Calculated properties

PBE0 run on Lu₂Zr₂O₇ (#12) finished: electronic part of the relative permittivity (εel) = 3.37, wavenumber of the lowest optical phonon at the Γ point = 75 1/cm, highest zone-centre vibrational frequency including the LO shift = 941 1/cm
HSEsol run on ordered Mg₀.₅Hg₀.₅S (#122) finished: electronic part of the relative permittivity (εel) = 5.29, wavenumber of the lowest optical phonon at the Γ point = 39 1/cm, highest zone-centre vibrational frequency including the LO shift = 396 1/cm